interface between fcc Cu(111) and CaSi2(11-20) (space group R-3m), listed bottom to top, common cell with 12:1 surface unit cells, peak strain 1.4%, successive crystals' close-packed directions rotated 1°; DFT-PBEsol (remark: the same calculation in r2SCAN missed its lab check; an idealized interface); Wa for CaSi2 over Cu 2.00 J/m2
bcc Mo(110) / 4 atomic planes of CsCl-type RuAl(110) / bcc Mo(110) junction, bottom → top, 4:2:4 surface cells, ε_max = 2.8%, close-packed rows ∥; DFT-r2SCAN (remark: this method missed its lab check; an idealized interface; it has moments that may be an artifact); interfacial adhesion energy of the top Mo on RuAl 5.60 J/m2
contact between (111)-oriented fcc Cu and (110)-oriented CsCl-type OsSi, lowest layer listed first, 18 and 8 surface cells matched, strain within 1.5%, close-packed rows parallel; DFT-r2SCAN (remark: this method missed its lab check; an idealized interface); Wa for OsSi over Cu 2.69 J/m2
the fcc Rh(111) / 4 atomic planes of hcp Ti(0001) / fcc Rh(111) junction, listed from the bottom up, matched at 16:13:16 surface cells, strained by up to 1%, each crystal's close-packed rows turned from the last one's by 14° then 14°, the two leads aligned; DFT-r2SCAN (remark: this method missed its lab check; an idealized interface); interfacial adhesion energy between the Ti and the upper Rh 5.43 J/m2
B20 CoSi(001) / 4 atomic planes of bcc Ta(110) / B20 CoSi(001) junction, stack listed bottom to top, 5:12:5 surface unit cells, maximum strain 3.2%, twist between close-packed rows of successive crystals 8° then 8°; DFT-r2SCAN (remark: this method missed its lab check; an idealized interface); Wa(Ta/top CoSi) 3.93 J/m2
bcc Mo(110) / R-3m CaSi2(11-20) junction, listed bottom to top, common cell with 10:1 surface unit cells, peak strain 1.4%, successive crystals' close-packed directions rotated 1°; RPBE (remark: the same calculation in r2SCAN missed its lab check; an idealized interface); Wa for CaSi2 over Mo 2.31 J/m2
bcc W(110) / 4 atomic planes of hcp Ti(0001) / hcp Ru(0001) junction, stack listed bottom to top, 10:9:12 surface unit cells, maximum strain 3.8%, twist between close-packed rows of successive crystals 0° then 29°; DFT-PBEsol (remark: the same calculation in r2SCAN missed its lab check; an idealized interface); work of adhesion (between the lower W and the Ti) 5.29 J/m²; interfacial adhesion energy between the Ti and the upper Ru 5.19 J/m2
the coincidence interface of tetragonal WSi2(110) with Si-terminated 3C-SiC(111), matched at 4:9 surface cells, rotated by 0.2°, SiC strained by -1.7% and -2.5%; r2SCAN+rVV10 (remark: the same calculation in r2SCAN missed its lab check; an idealized interface); adhesion work 3.95 J/m2
fcc Cu(001) / Si-terminated fluorite CoSi2(001) junction, lowest layer listed first, 9 and 4 surface cells matched, strain within 0.5%, close-packed rows parallel; DFT-PBEsol (remark: the same calculation in r2SCAN missed its lab check; an idealized interface; a lower structure may exist); Wa for CoSi2 over Cu 2.75 J/m2
the W2N (fcc metal with ordered N in half of its octahedral holes)(001) / fcc Ir(111) junction, listed from the bottom up, matched at 5:15 surface cells, strained by up to 2.1%, each crystal's close-packed rows turned from the last one's by 4°; DFT-PBEsol (remark: the same calculation in r2SCAN missed its lab check; an idealized interface; a lower structure may exist); adhesion energy of iridium on W2N 4.53 J/m2
hcp Ti(0001) / L12 Al3Sc(111) junction, lowest layer listed first, 4 and 1 surface cells matched, strain within 0.8%, close-packed rows parallel; DFT-r2SCAN (remark: this method missed its lab check; an idealized interface); Wa for Al3Sc over Ti 3.33 J/m2
the fcc Al(111) / CsCl-type RhAl(110) junction, listed from the bottom up, matched at 13:7 surface cells, strained by up to 1.3%, close-packed rows parallel; DFT-PBEsol (remark: the same calculation in r2SCAN missed its lab check; an idealized interface); Wa for RhAl over Al 2.86 J/m2
the fcc Cu(111) / one sheet of 2H-MoS2 / fcc Cu(111) junction, listed from the bottom up, matched at 19:12:19 surface cells, strained by up to 0.1%, each crystal's close-packed rows turned from the last one's by 7° then 7°, the two leads twinned, taking the sheet's zigzag rows; rev-vdW-DF2 (remark: the same calculation in r2SCAN missed its lab check; an idealized interface); work of adhesion (between the 2H-MoS2 and the upper Cu) 0.84 J/m²
bcc W(110) / C11b MoSi2(110) junction, listed bottom to top, common cell with 10:4 surface unit cells, peak strain 0.6%, successive crystals' close-packed directions rotated 4°; DFT-r2SCAN (remark: this method missed its lab check; an idealized interface); Wa for MoSi2 over W 4.51 J/m2
contact between (111)-oriented fcc Rh and (010)-oriented MnP-type NiSi, listed bottom to top, common cell with 23:5 surface unit cells, peak strain 0.4%, successive crystals' close-packed directions rotated 3°; DFT-PBEsol (remark: the same calculation in r2SCAN missed its lab check; an idealized interface; a lower structure may exist); Wa for NiSi over Rh 4.36 J/m2
fcc Cu(111) / 7 atomic planes of Ta-terminated rock-salt TaN(111) / 3 atomic planes of bcc Ta(110) / fcc Cu(111) junction, listed from the bottom up, matched at 19:13:14:19 surface cells, strained by up to 3.9%, each crystal's close-packed rows turned from the last one's by 10° then 16° then 7°, the two leads aligned; DFT-PBEsol (remark: the same calculation in r2SCAN missed its lab check; an idealized interface); ideal work of adhesion between the TaN layer and the copper below it 4.26 J/m2; work of adhesion (between the TaN and the Ta) 5.11 J/m²; interfacial adhesion energy between the Ta and the upper Cu 3.56 J/m2
the coincidence interface of Cu(111) with Ru(0001), matched at 13:12 surface cells, rotated by 16.1°, Ru strained by -2.7% and -2.7%; r2SCAN+rVV10 (remark: the same calculation in r2SCAN missed its lab check; an idealized interface); adhesion work 3.95 J/m2
Ir/TiN/Ir trilayer of fcc Ir(111) and rock-salt TiN(001), the TiN being 6 atomic planes thick, stack listed bottom to top, 16:11:16 surface unit cells, maximum strain 2.4%, twist between close-packed rows of successive crystals 4° then 4°, leads twinned; RPBE (remark: the same calculation in r2SCAN missed its lab check; an idealized interface); interfacial adhesion energy of the top Ir on TiN 1.54 J/m2
the fcc Ir(111) / fcc Al(111) junction, listed from the bottom up, strained by up to 1.9%, close-packed rows parallel; DFT-PBEsol (remark: the same calculation in r2SCAN missed its lab check; an idealized interface); work of adhesion of Al on Ir 5.20 J/m2
bcc W(110) / 7 atomic planes of N-terminated rock-salt TiN(111) / hcp Ru(0001) junction, stack listed bottom to top, 10:9:12 surface unit cells, maximum strain 3.1%, twist between close-packed rows of successive crystals 0° then 29°; DFT-PBEsol (remark: the same calculation in r2SCAN missed its lab check; an idealized interface); ideal work of adhesion between the TiN layer and the tungsten below it 5.16 J/m2; interfacial adhesion energy of the top Ru on TiN 3.32 J/m2
fcc Rh(111) / 1 atomic plane of bcc W(110) / fcc Rh(111) junction, stack listed bottom to top, 6:5:6 surface unit cells, maximum strain 2.6%, twist between close-packed rows of successive crystals 19° then 19°, leads twinned; DFT-PBEsol (remark: the same calculation in r2SCAN missed its lab check; an idealized interface; a layer is distorted or partly rebuilt); interfacial adhesion energy between the W and the upper Rh 6.31 J/m2
bcc Mo(110) / P63/mmc Al3Ir(11-20) junction, lowest layer listed first, 9 and 1 surface cells matched, strain within 2.8%, close-packed rows parallel; DFT-PBEsol (remark: the same calculation in r2SCAN missed its lab check; an idealized interface); Wa for Al3Ir over Mo 4.25 J/m2
fcc Ir(111) / L10 TiAl(101) junction, lowest layer listed first, 4 and 2 surface cells matched, strain within 2.5%, close-packed rows parallel; RPBE (remark: the same calculation in r2SCAN missed its lab check; an idealized interface); Wa for TiAl over Ir 4.78 J/m2
coincidence interface of Mo(110) with N-terminated wurtzite AlN(000-1), 6:5 coincidence cell, rotation angle 19.5°, AlN strained by 1.4% and -0.6%; r2SCAN+rVV10 (remark: the same calculation in r2SCAN missed its lab check; an idealized interface); adhesion work 4.59 J/m2
the hcp Ti(0001) / fcc Al(111) junction, listed from the bottom up, strained by up to 2%, close-packed rows parallel; DFT-r2SCAN (remark: this method missed its lab check; an idealized interface); work of adhesion of Al on Ti 3.66 J/m2
Rh/TaN/Rh sandwich with fcc (111) metal and a 15-plane, Ta-terminated B1 TaN(111) interlayer, stack listed bottom to top, 4:3:4 surface unit cells, maximum strain 0.1%, twist between close-packed rows of successive crystals 30° then 30°, leads twinned; RPBE (remark: the same calculation in r2SCAN missed its lab check; an idealized interface; a lower structure may exist); interfacial adhesion energy of the top Rh on TaN 5.13 J/m2
the coherent interface of Al(111) with Ti-terminated TiN(111), matched at 1:1 surface cells, rotated by 0°, TiN strained by -5.6% and -5.6%; DFT-r2SCAN (remark: this method missed its lab check; an idealized interface; the partner is strained, as a thick film wouldn't be); adhesion work 4.18 J/m2
the bcc Mo(110) / Mo-terminated A15 Mo3Al(001) junction, listed from the bottom up, matched at 14:4 surface cells, strained by up to 2.3%, close-packed rows parallel; DFT-PBEsol (remark: the same calculation in r2SCAN missed its lab check; an idealized interface; a lower structure may exist); Wa for Mo3Al over Mo 4.86 J/m2
TiC(001)/Rh(111) (rock-salt/fcc) heterostructure, listed bottom to top, common cell with 10:15 surface unit cells, peak strain 1%, successive crystals' close-packed directions rotated 4°; RPBE (remark: the same calculation in r2SCAN missed its lab check; an idealized interface); adhesion energy of rhodium on TiC 2.29 J/m2
hcp Ru(0001) / Al3-terminated C15 Al2La(111) junction, listed bottom to top, common cell with 13:3 surface unit cells, peak strain 1.1%, successive crystals' close-packed directions rotated 16°; DFT-r2SCAN (remark: this method missed its lab check; an idealized interface); Wa for Al2La over Ru 3.70 J/m2
TaC(001)/Ir(111) (rock-salt/fcc) heterostructure, listed bottom to top, common cell with 10:15 surface unit cells, peak strain 1.9%, successive crystals' close-packed directions rotated 4°; DFT-r2SCAN (remark: this method missed its lab check; an idealized interface); adhesion energy of iridium on TaC 2.90 J/m2
hcp Ru(0001) / one sheet of graphene / hcp Ru(0001) junction, stack given bottom to top, 13:16:13 coincidence cells, strain up to 0.5%, sequential in-plane rotations 14° then 14° of the close-packed rows relative to the layer below, sheet referenced to its zigzag rows; rev-vdW-DF2 (remark: the same calculation in r2SCAN missed its lab check; an idealized interface; a layer is distorted or partly rebuilt); work of adhesion (between the graphene and the upper Ru) 1.20 J/m²